Within r2SCAN+U+rVV10, FeRhO2(SO4) (space group P2_1/c, no. 14) is found to have a ρ of 4.97 g/cm^3, a decomposition energy (negative if stable) of 50 meV per atom and a DOS at the Fermi level of 0.13 per eV per atom.
NiCu2GeP4 (space group P1, no. 1) was studied in r2SCAN+rVV10, where its ρ equals 5.10 g/cm^3, its decomposition energy (negative if stable) equals 58 meV per atom, its cohesive energy per atom equals 4.12 eV atom⁻¹ and its DOS at the Fermi level equals 0.17 per eV per atom.
Ca2RuO5 (space group P-1, no. 2) was studied in r²SCAN, where its ρ equals 4.17 g/cm^3, its decomposition energy (negative if stable) equals 108 meV per atom, its cohesive energy per atom equals 5.19 eV atom⁻¹ and its DOS at the Fermi level equals 0.31 per eV per atom.
MoRe7Fe4 (space group R3m) was studied in r²SCAN, where its ρ equals 16.03 g/cm^3, its decomposition energy (negative if stable) equals 181 meV per atom, its cohesive energy per atom equals 6.26 eV atom⁻¹ and its DOS at the Fermi level equals 0.91 per eV per atom.
Within r²SCAN, MnCuAl (space group Imma, no. 74) is found to have a ρ of 5.81 g/cm^3, a decomposition energy (negative if stable) of 37 meV per atom, a cohesive energy per atom of 3.79 eV atom⁻¹ and a DOS at the Fermi level of 0.30 per eV per atom.
Si3B3P3H16 (space group I2_12_12_1, no. 24) was studied in r²SCAN, where its ρ equals 0.36 g/cm^3, its decomposition energy (negative if stable) equals 35 meV per atom and its cohesive energy per atom equals 3.30 eV atom⁻¹.
Na2Ni2(SO4)3 (space group C2/c, no. 15) was studied in r2SCAN+U, where its ρ equals 3.32 g/cm^3 and its decomposition energy (negative if stable) equals -1 meV per atom.
Within r²SCAN, FeNiSb (space group F-43m, no. 216) is found to have a ρ of 7.95 g/cm^3, a decomposition energy (negative if stable) of 107 meV per atom, a cohesive energy per atom of 4.02 eV atom⁻¹ and a DOS at the Fermi level of 0.10 per eV per atom.
Within r²SCAN, Sr3GaO2 (space group P-6m2, no. 187) is found to have a ρ of 4.73 g/cm^3, a decomposition energy (negative if stable) of 246 meV per atom, a cohesive energy per atom of 4.22 eV atom⁻¹ and a DOS at the Fermi level of 0.28 per eV per atom.
Within r2SCAN+U, NaTi3RuV2O14 (space group Cm) is found to have a ρ of 4.06 g/cm^3.
Within r2SCAN+rVV10, YbYI5 (space group C2/m) is found to have a ρ of 5.54 g/cm^3, a decomposition energy (negative if stable) of 41 meV per atom and a cohesive energy per atom of 3.61 eV atom⁻¹.
Ba2SbI (space group R-3m) was studied in r²SCAN, where its ρ equals 4.68 g/cm^3, its decomposition energy (negative if stable) equals -31 meV per atom and its cohesive energy per atom equals 3.65 eV atom⁻¹.
Within r²SCAN, Ca2LaTi2N5 (space group I4/mmm, no. 139) is found to have a ρ of 4.41 g/cm^3 and a cohesive energy per atom of 5.75 eV atom⁻¹.
Within r²SCAN, Sr2AlS3 (space group C2) is found to have a ρ of 3.03 g/cm^3, a decomposition energy (negative if stable) of 124 meV per atom and a cohesive energy per atom of 4.58 eV atom⁻¹.
MgTaO3 (space group Pbcn, no. 60) was studied in r²SCAN, where its ρ equals 7.64 g/cm^3, its decomposition energy (negative if stable) equals 38 meV per atom and its cohesive energy per atom equals 6.59 eV atom⁻¹.
Within r2SCAN+rVV10, AcSbS3 (space group P2_1, no. 4) (spin polarisation off) is found to have a ρ of 5.71 g/cm^3 and a cohesive energy per atom of 4.63 eV atom⁻¹.